Computed values

We ran DFT (PBEsol) on WMoCr in P3m1 and found that its elastic tensor component C<sub>33</sub> is 445.9 GPa, its elastic tensor component C<sub>44</sub> is 145.8 GPa, its ν (Hill average) is 0.305, its polycrystalline longitudinal sound velocity is 5.979 km/s, its speed of sound (shear waves, polycrystal) is 3.166 km/s and its θ<sub>D</sub> from the mean sound velocity is 435.8 K.

When Mo replacing Mg (Mo<sub>Mg</sub>) (11-fold site) in beta′-Mg<sub>9</sub>Si<sub>5</sub> (1 in 18) is calculated with HSE06 hybrid DFT, the near-Fermi-level density of states (DOS, window half-width ≈ 0.4 eV) is 0.181 states/eV per atom.

When ordered Sr<sub>1.5</sub>Ca<sub>0.5</sub>SnO<sub>4</sub> in Amm2 is calculated with DFT (PBEsol), the volume per atom is 14.5 A^3/atom.

When Li replacing Ge (Li<sub>Ge</sub>) (site 5 of 8) in ordered GeS<sub>0.375</sub>Se<sub>0.5</sub>Te<sub>0.125</sub> in Cm (1 in 24) is calculated with DFT (PBEsol), the lattice parameter a is 6.723 Å, the b is 3.874 Å, the c-axis lattice parameter is 26.06 Å, the ⟨d<sub>NN</sub>⟩ (dopant site, 3-fold coordination) is 2.580 Å and the change in average atomic volume is -1.189 %.

We ran r2SCAN meta-GGA on the (101) surface of AuAlS<sub>2</sub> in P4<sub>2</sub>/m (16.7 Å film) and found that its theoretical E<sub>g</sub> is 2.92 eV.

When Ti<sub>3</sub>Ga<sub>2</sub>N in P4<sub>1</sub>32 is calculated with DFT (PBEsol), the volume per atom is 13.0 A^3/atom.

We ran HISS on the (11-20) surface of ScCuOS in R-3m (5.4 Å film) and found that its theoretical E<sub>g</sub> (direct) is 2.419 eV.

We ran HSEsol on Au replacing Pd (Au<sub>Pd</sub>) (site 3 of 3) in ordered SrPd<sub>2</sub>Ge<sub>1.5</sub>Si<sub>0.5</sub> in P-4m2 (1 in 16) and found that its near-Fermi-level density of states (DOS, window half-width ≈ 0.4 eV) is 0.393 states/eV per atom.

When a neutral Ga-on-Ir antisite (site 1 of 3) in La2Ir4CuGa3 in P-4m2 (30-atom cell, from the pure elements) is calculated with vdW-DF (remark: doubtful: it includes the strain energy of another functional's geometry), the ΔE<sub>f</sub> is 1.09 eV.

When the (001) surface of FeCo<sub>4</sub>Ni<sub>8</sub> in C2/m (10.1 Å film) is calculated with DFT (PBEsol), the near-Fermi-level density of states (DOS, window half-width ≈ 0.2 eV) is 1.269 states/eV per atom, the spin polarization around the Fermi energy is -72.56 % and the largest atomic spin magnetic moment is 2.610 μ_B.

We ran GAM on the (010) surface of beta-B2O3 in Cmc21 (4.6 Å film) and found that its electron affinity χ is 1.09 eV.

We ran AM05 on the (110) surface of Ag<sub>5</sub>Ga<sub>4</sub> in I4/mmm (14.0 Å film) (remark: doubtful) and found that its near-Fermi-level density of states (DOS, window half-width ≈ 0.2 eV) is 0.296 states/eV per atom.

We ran r2SCAN+rVV10 on a neutral Ge-on-Pb antisite in Sr2PbGe2 in Cmmm (30-atom cell, from the pure elements) and found that its ΔE<sub>f</sub> is 0.62 eV.

When Zn substituting for Na (site 1 of 2) in Na2NiGaF7 in Imma (1 in 8) is calculated with r2SCAN meta-GGA (remark: not the ground state), the lattice parameter a is 7.118 Å, the b is 10.35 Å, the c-axis lattice parameter is 7.333 Å and the change in average atomic volume is 0.699 %.

When a neutral Zn vacancy in Ni9Zn2Sb in P4/mmm (48-atom cell) is calculated with r2SCAN+rVV10, the near-Fermi-level density of states (DOS, window half-width ≈ 0.4 eV) is 0.788 states/eV per atom, the spin polarization around the Fermi energy is -49.49 %, the total magnetization of the cell is 13.06 μ_B and the largest atomic spin magnetic moment is 0.630 μ_B.

We ran r2SCAN+D3(BJ) on a freestanding sheet of PtSe<sub>2</sub>Br<sub>2</sub> in C2/m (1 layer) and found that its ionization potential is 6.23 eV.

When Ni replacing Co (Ni<sub>Co</sub>) in Zr<sub>2</sub>Co<sub>6</sub>B in Fm-3m (1 in 24) is calculated with r2SCAN meta-GGA, the near-Fermi-level density of states (DOS, window half-width ≈ 0.4 eV) is 0.399 states/eV per atom, the spin polarization around the Fermi energy is -54.68 %, the total magnetization of the cell is 10.45 μ_B and the largest atomic spin magnetic moment is 0.790 μ_B.

We ran MACE-MPA-0 (machine-learned potential) on a neutral O interstitial in ScBiSe in P4/nmm (24-atom cell, from the pure elements) and found that its ΔE<sub>f</sub> is -3.68 eV.

When the (100) surface of ScRhCu<sub>2</sub> in I4/mmm (7.3 Å film) is calculated with r2SCAN meta-GGA, the average nearest-neighbour interatomic distance is 2.529 Å, the vertical distance between the film's topmost and bottommost nuclei is 5.613 Å and the minimum distance between any two atoms is 2.494 Å.

We ran rVV10 on Cd replacing Ag (Cd<sub>Ag</sub>) in AgSe<sub>2</sub>O<sub>5</sub> in P-1 (1 in 4) (remark: doubtful) and found that its total magnetization of the cell is 1 μ_B and its largest atomic spin magnetic moment is 0.299 μ_B.

We ran HSE06 hybrid DFT on the (100) surface of YCuBC in P4/nmm (5.3 Å film) and found that its near-Fermi-level density of states (DOS, window half-width ≈ 0.2 eV) is 0.104 states/eV per atom.

When VNbO<sub>4</sub> in Pmma is calculated with r2SCAN+SOC, the theoretical E<sub>g</sub> is 0.19 eV.

We ran rev-vdW-DF2 on the (101) surface of SrCa<sub>2</sub>Au<sub>3</sub> in P4/mmm (6.9 Å film) (remark: doubtful: it includes the strain energy of another functional's geometry) and found that its surface energy per unit area is 0.87 J m⁻².

We ran r2SCAN+SOC on RhCu<sub>7</sub> in Fm-3m (remark: doubtful: the k-mesh, or the interpolation on it, may be too coarse) and found that its near-Fermi-level density of states (DOS, window half-width ≈ 0.4 eV) is 0.466 states/eV per atom.

When the (001) surface of WRh<sub>4</sub>Pt<sub>4</sub> in I4/mmm (7.8 Å film) is calculated with DFT-LDA, the work function φ is 5.36 eV.

We ran HSE06 hybrid DFT on Te replacing S (Te<sub>S</sub>) (site 4 of 4) in K<sub>4</sub>PdP<sub>2</sub>S<sub>8</sub> in P-1 (1 in 16) and found that its theoretical widest gap in the density of states around E<sub>F</sub> is 2.510 eV and its theoretical energy of the lowest unoccupied state relative to the highest occupied state is 2.510 eV.

We ran DFT-LDA on Mo substituting for Fe (site 1 of 4) in MnFe4PdNi4 in P4mm (25% Mo) and found that its near-Fermi-level density of states (DOS, window half-width ≈ 0.4 eV) is 1.134 states/eV per atom, its spin polarization around the Fermi energy is -10.76 %, its total magnetization of the cell is 12.24 μ_B and its largest atomic spin magnetic moment is 2.602 μ_B.

When a sheet of ZrTiSe4 in C2/m (2 layers) is calculated with r2SCAN meta-GGA, the electron affinity χ is 5.47 eV.

When a neutral Al antisite on the Ga site (Al<sub>Ga</sub>) in ordered TiIrCoGa<sub>0.5</sub>Al<sub>0.5</sub> in P-4m2 (32-atom cell, from the pure elements) is calculated with r2SCAN meta-GGA (remark: doubtful: it includes the strain energy of another functional's geometry), the ΔE<sub>f</sub> is -0.74 eV.

We ran EAM (force field) on the (110) surface of Pt<sub>3</sub>Ag<sub>7</sub> in Pmm2 (6.9 Å film) and found that its surface energy per unit area is 1.27 J m⁻².

When ReSi5N8 in P1 (far pair) is calculated with DFT-LDA, the total magnetization of the cell is 2 μ_B and the largest atomic spin magnetic moment is 0.696 μ_B.

We ran rSCAN on a neutral native Hf interstitial (Hf<sub>i</sub>) in ordered HfSnS<sub>1.5</sub>Se<sub>2.5</sub> in P3m1 (36-atom cell, from the pure elements) (remark: doubtful: it includes the strain energy of another functional's geometry) and found that its ΔE<sub>f</sub> is -1.97 eV.